Calculated properties

We ran r2SCAN+U on Fe2YbO4 (No. 12) and found that its Fermi-level DOS projected onto Yb 5d orbitals (per eV per Yb atom) is 0.005, its Fermi-level DOS projected onto Yb 4f orbitals (per eV per Yb atom) is 3.36, its Fermi-level DOS projected onto Fe 3d orbitals (per eV per Fe atom) is 0.50 and its Fermi-level DOS projected onto O 2p orbitals (per eV per O atom) is 0.076.

We ran HSE on WAmRa2O6 (No. 225) and found that its largest absolute integrated magnetization in any Am atomic sphere is 5.50 Bohr magnetons and its largest absolute integrated magnetization in any W atomic sphere is 0.38 Bohr magnetons.

When Hf6P2N (No. 12) is calculated with r²SCAN, the DOS at EF with SOC is 0.43 per eV per atom and the cohesion energy calculated with SO coupling is 6.48 eV atom⁻¹.

When AuCuSc2 (No. 225) is calculated with r²SCAN, the second-order elastic constant C11 is 149 GPa, the second-order elastic constant C12 is 87.0 GPa and the second-order elastic constant C44 is 55.0 GPa.

When Al5RhCo4 (No. 123) is calculated with r²SCAN, the mean atoms-in-molecules (AIM) charge on Co is -1.99 e, the mean atoms-in-molecules (AIM) charge on Rh is -2.14 e and the mean atoms-in-molecules (AIM) charge on Al is 2.02 e.

When BaNi8As4 (I4/m) is calculated with r²SCAN (remark: metallic, and in good metals electrons carry most of the heat), the Pugh's ratio B/G is 2.38, the longitudinal speed of sound is 5.07 km/s, the shear-wave speed cs is 2.63 km/s, the Debye velocity is 2.94 km/s, the Debye temp. is 357 K and the κph,min is 0.95 W/(m K).

When In2MnNaCl5 (No. 36) is calculated with r2SCAN+U+rVV10, the electron DOS effective mass is 1.6 mₑ, the conduction band effective density of states Nc at room temperature is 5.3e+19 cm^-3, the energy distance to the next-lowest conduction band with the same spin orientation is 0.23 eV, the effective mass of holes is 1.7 mₑ, the hole density-of-states effective mass is 2.3 mₑ and the effective density of states for holes at room temperature is 8.8e+19 cm^-3.

When SmKSiSe4 (No. 4) is calculated with r2SCAN+rVV10 (remark: 4f levels left out), the energy above the convex hull is 0.0 meV atom⁻¹ and the mass per unit volume is 4.54 g/cm3.

When ReTl2F6 (No. 164) is calculated with r²SCAN, the energy above the convex hull is 0.0 meV atom⁻¹, the atomization energy per atom is 4.13 eV atom⁻¹, the mass per unit volume is 7.87 g/cm3 and the spin-orbit-corrected formation energy per atom is -2.192 eV atom⁻¹.

When SnK2Br4 (No. 18) is calculated with r2SCAN+rVV10, the bulk modulus B0 is 16 GPa.

When PdMg11La (No. 12) is calculated with r²SCAN, the mean atoms-in-molecules (AIM) charge on La is 1.10 e and the mean atoms-in-molecules (AIM) charge on Pd is -5.89 e.

When Pd2Mg3Sr (No. 191) is calculated with r²SCAN, the resistivity–mean free path product along the worst axis is 19.3 ×10⁻¹⁶ Ω m².

When MgZn4O5 (P3m1) is calculated with r²SCAN, the basal-plane hole effective mass is 1.5 mₑ.

When ScCo4Ga3 (P4/mmm) is calculated with r²SCAN, the reflectivity for light of wavelength 450 nm is 47 %, the reflectivity for light of wavelength 550 nm is 49 %, the reflectivity for light of wavelength 633 nm is 49 % and the reflectivity for light of wavelength 650 nm is 49 %.

When PuCeSr2O6 (No. 14) is calculated with r2SCAN+U, the calculated energy gap is 1.64 eV.

When ScRh2PtB (P4/mmm) is calculated with r²SCAN, the mean atoms-in-molecules (AIM) charge on Sc is 1.73 e, the mean atoms-in-molecules (AIM) charge on Rh is -0.49 e, the mean atoms-in-molecules (AIM) charge on Pt is -0.86 e and the mean atoms-in-molecules (AIM) charge on B is 0.12 e.

When AlNiTa (No. 38) is calculated with r²SCAN, the volume scaling exponent of the magnetic moment is 4.63 and the K is 193 GPa.

When Rb3Na(TeO3)2 (P-3m1) is calculated with r²SCAN, the formation energy from the elements is -1.60 eV atom⁻¹.

When TaNb4Ga3 (I4/mcm) is calculated with r²SCAN, the bare intraband plasma frequency ħω_p is 2.60 eV, the unscreened plasma energy (minimum over polarisation directions) is 1.93 eV, the lowest plasmon frequency is 19.66 eV, the αs (opaque sample) is 43 %, the visible light transmittance of a 10 nm film is 18 % and the width of the photon-energy range with hyperbolic dispersion is 0.00 eV.

We ran r²SCAN on CrMo4Ti (No. 12) and found that its ħω_p is 5.11 eV, its r.m.s. Fermi speed is 5.27 ×10⁵ m/s, its resistivity–mean free path product (ρλ) is 10.8 ×10⁻¹⁶ Ω m², its minimum plasma frequency is 4.92 eV, its largest principal value of ωp is 5.33 eV and its resistivity–mean free path product along the best axis is 10.1 ×10⁻¹⁶ Ω m².

We ran r²SCAN on Sc3MnAl3Ge2 (P-62m) and found that its Ge 4s PDOS per atom integrated over occupied states is 1.3, its centroid of the occupied Ge 4s PDOS (EF = 0) is -9.23 eV, its Ge 4p PDOS per atom integrated over occupied states is 3.2 and its centroid of the occupied Ge 4p PDOS (EF = 0) is -3.21 eV.

We ran r²SCAN on YLa5N5 (No. 12) and found that its imaginary part of the interband dielectric function at 3 eV is 5.9 and its imaginary part of the interband dielectric function at 5 eV is 5.2.

We ran r²SCAN on MnCr (No. 221) and found that its mean atoms-in-molecules (AIM) charge on Cr is 0.15 e and its mean atoms-in-molecules (AIM) charge on Mn is -0.15 e.

When TiCsPo2 (No. 15) is calculated with r2SCAN+rVV10 shifted to the HSE06 gap, the refractive index at 589 nm in a direction 7° from the b axis is 2.60, the principal refractive index at 589 nm (axis close to the bc-plane normal) is 2.67 and the refractive index at 589 nm for light polarized along c is 3.43.